[vdW-DF] lonsdaleite (C) (P63/mmc), (10-10) surface, 4.4 Å film, hydrogen-capped: EA = 0.72 eV
[BLYP+D3(BJ)] ilmenite-type magnesium metastannate (R-3, No. 148), (0001) surface, 9.5 Å thick layer: EA = 2.92 eV
[PBE+D3(BJ)] BiSbSeTe2 (R3m, No. 160), isolated sheet, 3 layers thick (remark: doubtful): EA = 4.63 eV
[GGA-PBEsol] beta-Y2Si2O7 (C2/m), (110) surface, 10.7 Å film: EA = 2.10 eV
[r²SCAN] wurtzite GeC (P63mc), (10-10) surface, 16.9 Å film, hydrogen-capped: EA = 1.58 eV
[rev-vdW-DF2] SnSiGe2 (P3m1, No. 156), (11-20) surface, film thickness: 8.3 Å, termination: H: EA = 3.60 eV
[PBE0@PBE] hafnium silicate (HfSiO4) (I41/amd, No. 141), (1 1 0) surface, 7.0 Å thick layer: EA = 2.77 eV
[DFT-LDA] anatase iridium oxide, (1 1 0) surface, 5.5 Å thick layer: EA = 5.65 eV